Calculated properties

We ran r2SCAN on Zr2Ti2CN3 [R-3m] and found that its density of states within about 0.2 eV of the Fermi level is 0.330 states/eV per atom. We ran r2SCAN on B2 ruthenium aluminide (at 7.5 GPa) and found that its density of states within about 0.2 eV of the Fermi level is 0.716 states/eV per atom, its mean Fermi velocity is 6.080 10⁵ m/s, its Drude plasma energy (mean over directions) is 8.221 eV and its resistivity times mean free path, ρλ (mean over directions) is 5.440 10⁻¹⁶ Ω m². We ran LDA on SbGaAl2N4 [P3m1, trigonal] and found that its density of states within about 0.2 eV of the Fermi level is 0.417 states/eV per atom. When GaSb2BN4 [Pmm2, orthorhombic] is calculated with r2SCAN+rVV10, the density of states within about 0.2 eV of the Fermi level is 0.261 states/eV per atom. We ran PBEsol on Be2Ta3 [P4/mbm] and found that its density of states within about 0.2 eV of the Fermi level is 0.776 states/eV per atom. When NbPCl [P3m1, trigonal] is calculated with TPSS, the density of states within about 0.2 eV of the Fermi level is 0.737 states/eV per atom and the mean Fermi velocity is 3.283 10⁵ m/s. When rock-salt yttrium antimonide [Fm-3m, cubic] (at 2 GPa) is calculated with PBE, the density of states within about 0.2 eV of the Fermi level is 0.143 states/eV per atom. We ran GFN1-xTB (tight binding) on a 2D sheet of NbSSe and found that its density of states within about 0.2 eV of the Fermi level is 1.534 states/eV per atom. When TiNbSrBaO6 [P4mm, tetragonal] (-1.2% biaxial strain in the (001) plane) is calculated with revPBE, the density of states within about 0.2 eV of the Fermi level is 0.192 states/eV per atom. When Pd2Co5Ni [P3m1, trigonal] is calculated with LDA, the density of states within about 0.2 eV of the Fermi level is 0.976 states/eV per atom, the spin polarisation near the Fermi level is -54.10 % and the largest spin moment on one atom is 1.736 μB. When a 2D sheet of ReMoWS6 (-1.2% uniaxial strain in its plane, at right angles to a shortest lattice vector) is calculated with PBEsol, the density of states within about 0.2 eV of the Fermi level is 0.602 states/eV per atom, the energy relative to the unstrained cell is 1.418 meV/atom and the uniaxial stress, positive in tension is -1.077 N/m. When vanadium carbide [Fm-3m, cubic] (on the lattice of TiC) is calculated with PBEsol, the density of states within about 0.2 eV of the Fermi level is 0.653 states/eV per atom and the mean Fermi velocity is 4.171 10⁵ m/s.